Calculated properties

Formula	Space group	System	Functional	Remark	Vertical emission energy for recombination of a valence band hole with the defect in charge state 0 [eV]	Vertical photoionization energy for hole emission from charge state +1 [eV]
HfZrO4 (HZO)	#7	Rh_Hf defect, spin magnetic moments of 2 and 1 μB in charge states +1 and 0, respectively	HISS	the host also self-traps holes; such values missed their lab check	0.30	2.44